DFT results

According to transition-state theory on r2SCAN+rVV10, the reaction Al-O + CH3OH → Al-OCH3 + H-O of one molecule with one Al-O bond in Al2O3 (amorphous) (for one 1.73 Å Al–O bond chosen for its low-energy transition state, attacked Al coordinated by 4 O, leaving O by 3 Al, Al–O–Al angles 127° and 134° to that bond) (remark: not checked against measurements; a learned potential made the glass; other bonds change too; may be several orders of magnitude too high; the search is unsure in glasses with a metal; the attacked bond doesn't fully break; includes a lasting rearrangement of the glass; no tunnelling or back reaction) has a lg r at 25 °C (reaction frequency r per bond in s⁻¹, gas uptake equilibrated at 1 bar) of -17.1.
At the transition-state theory on r2SCAN+rVV10 level, the reaction P=O + NH3 → P(NH2)-OH of one molecule with one P=O bond in Si28B6P4O75 glass (a borophosphosilicate with Si, B and P in the atomic proportions 14:3:2) (selected typical bond: 1.45 Å, bonds from target P to O: 1.45, 1.57, 1.57 and 1.60 Å, coordination of the double-bond O: 1 P) (remark: not checked against measurements; the glass is a bond-switching model; other bonds change too; no tunnelling or back reaction) shows a lg r at 400 °C (reaction frequency r per bond in s⁻¹, gas uptake equilibrated at 1 bar) of -6.2 and a lg r at 900 °C (reaction frequency r per bond in s⁻¹, gas uptake equilibrated at 1 bar) of -1.4.